Simulation summary

At the B3LYP-D4/C-PCM level, Si-O hydrolysis of Si(OH)₃-OGa(OH)₂(H₂O)(aq) by H2O (Ga silicate cluster) (+3 explicit H2O, pure H2O, associative) (remark: this method missed its lab check; the metal has fewer neighbors than in many solids, so may react far more easily than its film; the metal may hold too few waters; forms with a further bridge, which can be much lower, were left out) shows a Gibbs energy rise at 25 °C (between the two points that set ωB97M-V's barrier) of 97.5 kJ/mol.

At the HSE06 on r²SCAN geometries level, a Zn atom (bonded to 4 O; 3.17 Å from the defect) (the higher in coupling of 2 such) at an O vacancy holding two H (charge +2; as one H on metal and a hydroxyl; the missing O was bonded to 3 In and 1 Zn; nearest metals Zn at 1.9 Å, In at 2.2 Å, In at 2.2 Å, In at 2.7 Å and Zn at 3.3 Å) in amorphous In-Zn oxide (In:Zn = 1:1) (remark: such values missed their lab check; a learned potential made the glass; the structure isn't a minimum in HSE06) shows a quadrupole coupling C_Q of ⁶⁷Zn of -14.1 MHz.

According to RPBE//rev-vdW-DF2, the reaction WOF₄* + H* → WOF₃* + HF* on Si-terminated tetragonal WSi₂(112) (remark: this method puts whole depositions too far uphill) has a reaction energy (each species adsorbed separately) of 0.15 eV.

At the rev-vdW-DF2//r²SCAN+rVV10 level, H2 adsorbed on amorphous TiO₂ (4.1 OH per nm²) that has undergone O-H* + MoCl₅ → O-MoCl₄* + HCl (surface cell area 1.46 nm²) (remark: not checked against measurements; one patch of a glass that a learned potential made) shows a molecular adsorption energy (negative if bound) of -0.08 eV.